When a (111) slab of purple plague (AuAl2) (Fm-3m, No. 225) (slab thickness = 3.5 Å) is calculated with DFT-PBEsol (remark: doubtful: the k-mesh, or the interpolation on it, may be too coarse), the work function is 4.1 eV.